| Formula | Case | Functional | Remark | Result |
|---|---|---|---|---|
| low-density a-InGaZnO4 (ρ = 5.24 g/cm³) | O atom (bonded to 1 In and 3 Zn; 2.96 Å from the defect) at an O vacancy holding one H (charge +1; as H on metal; the missing O was bonded to 1 Ga and 2 Zn; nearest metals Ga at 1.9 Å, Zn at 2.1 Å, Zn at 2.2 Å, Zn at 3.0 Å and Ga at 3.0 Å) | DFT-r2SCAN | not checked against measurements; a learned potential made the glass; includes a lasting rearrangement of the glass; without the cell's charged background, about 0.2 eV higher per unit of positive charge; with the core hole its sign may differ | initial-state contribution to the O 1s binding energy shift from the average over O atoms in the defect-free film -0.01 eV; initial-state ΔBE(O 1s) vs. the same atom without the defect 0.07 eV |
| amorphous In-Ga-Zn oxide (In:Ga:Zn = 1:2:1) | O atom (bonded to 3 Ga and 1 Zn; 2.90 Å from the defect) at an O vacancy (charge 0; the missing O was bonded to 3 Ga; nearest metals Ga at 1.6 Å, Ga at 1.8 Å, Ga at 2.4 Å, Zn at 2.7 Å and Ga at 3.5 Å) | DFT-r2SCAN | not checked against measurements; a learned potential made the glass; with the core hole its sign may differ | initial-state contribution to the O 1s binding energy shift from the average over O atoms in the defect-free film -0.02 eV; initial-state ΔBE(O 1s) vs. the same atom without the defect 0.03 eV |
| amorphous In-Zn oxide (In:Zn = 1:3) | O atom (bonded to 2 In and 2 Zn; 2.88 Å from the defect) at an O vacancy (charge 0; the missing O was bonded to 1 In and 3 Zn; nearest metals Zn at 1.6 Å, Zn at 1.8 Å, In at 1.9 Å, Zn at 3.1 Å and Zn at 3.2 Å) | DFT-r2SCAN | not checked against measurements; a learned potential made the glass; it may ionize in a larger cell; with the core hole its sign may differ | initial-state contribution to the O 1s binding energy shift from the average over O atoms in the defect-free film -0.09 eV; initial-state ΔBE(O 1s) vs. the same atom without the defect -0.03 eV |
| amorphous InGaZnO_x (In/Ga/Zn molar ratio 4/2/3) | O atom (bonded to 2 In and 1 Zn; to 3 In and 1 Zn without the defect; 2.57 Å from the defect) at an O vacancy holding one H (charge -1; as H on metal; the missing O was bonded to 1 In, 1 Ga and 2 Zn; nearest metals Ga at 1.7 Å, Zn at 2.1 Å, In at 2.5 Å, Zn at 2.9 Å and Zn at 3.5 Å) | DFT-r2SCAN | not checked against measurements; a learned potential made the glass; it may ionize in a larger cell; metals trap two of the electrons, and in HSE06 such forms are almost never as stable as charge +1; without the cell's charged background, about 0.2 eV higher per unit of positive charge; with the core hole its sign may differ | initial-state contribution to the O 1s binding energy shift from the average over O atoms in the defect-free film 0.47 eV; initial-state ΔBE(O 1s) vs. the same atom without the defect -0.04 eV |
| amorphous InGaZnO_x (In/Ga/Zn molar ratio 2/1/2) | O atom (bonded to 2 In and 1 Zn; 3.50 Å from the defect) at an O vacancy (charge 0; the missing O was bonded to 1 In and 3 Zn; nearest metals Zn at 1.5 Å, Zn at 1.6 Å, In at 2.0 Å, Zn at 3.1 Å and Ga at 3.6 Å) | DFT-r2SCAN | not checked against measurements; a learned potential made the glass; with the core hole its sign may differ | initial-state contribution to the O 1s binding energy shift from the average over O atoms in the defect-free film -0.89 eV; initial-state ΔBE(O 1s) vs. the same atom without the defect -0.39 eV |
| amorphous In-Ga-Zn oxide (In:Ga:Zn = 1:3:6) | O atom (bonded to 1 Ga and 3 Zn; 1.57 Å from the defect) at an O vacancy (charge +2; the missing O was bonded to 1 Ga and 3 Zn; nearest metals Zn at 2.1 Å, Ga at 2.3 Å, Zn at 2.5 Å, Zn at 2.6 Å and Zn at 3.1 Å) | DFT-r2SCAN | not checked against measurements; a learned potential made the glass; includes a lasting rearrangement of the glass; without the cell's charged background, about 0.2 eV higher per unit of positive charge; with the core hole its sign may differ | initial-state contribution to the O 1s binding energy shift from the average over O atoms in the defect-free film 0.45 eV; initial-state ΔBE(O 1s) vs. the same atom without the defect 0.43 eV |
| amorphous InGaZnO_x (In/Ga/Zn molar ratio 1/1/2) | O atom (bonded to 2 In and 2 Zn; 3.00 Å from the defect) at an O vacancy (charge +2; the missing O was bonded to 2 In and 2 Zn; nearest metals Zn at 2.1 Å, In at 2.1 Å, In at 2.5 Å, Zn at 2.7 Å and Zn at 3.3 Å) | DFT-r2SCAN | not checked against measurements; a learned potential made the glass; without the cell's charged background, about 0.2 eV higher per unit of positive charge; with the core hole its sign may differ | initial-state contribution to the O 1s binding energy shift from the average over O atoms in the defect-free film 0.42 eV; initial-state ΔBE(O 1s) vs. the same atom without the defect 0.23 eV |
| amorphous In-Ga mixed oxide with a molar In-to-Ga ratio of 1:2 | O atom (bonded to 2 In and 2 Ga; 2.89 Å from the defect) at an O vacancy (charge 0; the missing O was bonded to 2 In and 2 Ga; nearest metals Ga at 1.5 Å, In at 1.9 Å, In at 2.3 Å, Ga at 2.5 Å and Ga at 3.4 Å) | DFT-r2SCAN | not checked against measurements; a learned potential made the glass; with the core hole its sign may differ | initial-state contribution to the O 1s binding energy shift from the average over O atoms in the defect-free film -0.17 eV; initial-state ΔBE(O 1s) vs. the same atom without the defect -0.01 eV |
| amorphous InGaZnO_x (In/Ga/Zn molar ratio 3/1/1) | O atom (bonded to 3 In; 2.67 Å from the defect) at interstitial H (charge +1; as a hydroxyl; nearest metals In at 2.6 Å, In at 2.6 Å, In at 2.8 Å, In at 2.9 Å and In at 3.1 Å) | DFT-r2SCAN | not checked against measurements; a learned potential made the glass; without the cell's charged background, about 0.2 eV higher per unit of positive charge; with the core hole its sign may differ | initial-state contribution to the O 1s binding energy shift from the average over O atoms in the defect-free film -0.31 eV; initial-state ΔBE(O 1s) vs. the same atom without the defect 0.09 eV |
| amorphous InGaZnO_x (In/Ga/Zn molar ratio 5/1/3) | O atom (bonded to 2 In, 1 Ga and 1 Zn; 2.95 Å from the defect) at an O vacancy (charge +2; the missing O was bonded to 2 In and 1 Zn; nearest metals Zn at 2.2 Å, In at 2.3 Å, In at 2.7 Å, Zn at 3.2 Å and In at 3.3 Å) | DFT-r2SCAN | not checked against measurements; a learned potential made the glass; without the cell's charged background, about 0.2 eV higher per unit of positive charge; with the core hole its sign may differ | initial-state contribution to the O 1s binding energy shift from the average over O atoms in the defect-free film 0.99 eV; initial-state ΔBE(O 1s) vs. the same atom without the defect 0.27 eV |
| amorphous InGaZnO_x (In/Ga/Zn molar ratio 2/1/1) | O atom (bonded to 1 Ga and 2 Zn; 3.63 Å from the defect) at interstitial H (charge -1; as H on metal; nearest metals Ga at 1.7 Å, Ga at 1.7 Å, Ga at 2.8 Å, Ga at 3.1 Å and Zn at 3.3 Å) | DFT-r2SCAN | not checked against measurements; a learned potential made the glass; usually not the lowest form at this charge; without the cell's charged background, about 0.2 eV higher per unit of positive charge; with the core hole its sign may differ | initial-state contribution to the O 1s binding energy shift from the average over O atoms in the defect-free film -0.44 eV; initial-state ΔBE(O 1s) vs. the same atom without the defect 0.09 eV |
| amorphous In-Zn mixed oxide with a molar In-to-Zn ratio of 1:1 | interstitial H (charge -1; with two electrons trapped on metals) | DFT-r2SCAN | not checked against measurements; a learned potential made the glass; without the cell's charged background, about 0.2 eV higher per unit of positive charge; with the core hole its sign may differ; most sites may ionize in a larger cell; some sites aren't minima in HSE06; most sites include a lasting rearrangement of the glass; most sites are probably less stable than at charge +1 | initial-state ΔE_B(O 1s) (mean for non-hydroxyl O within 4 Å of the defect, referenced to the same atoms in the defect-free cell, averaged over 16 sites) -0.08 eV; defect-induced change in the average initial-state 1s binding energy of the same non-hydroxyl oxygen atoms within 4 Å of the defect (minimum across 16 sites) -0.24 eV; initial-state O 1s core-electron binding energy shift (ΔCEBE) from the same atoms in the defect-free host, averaged over non-hydroxyl O within 4 Å of the defect, maximum of 16 sites sampled 0.12 eV |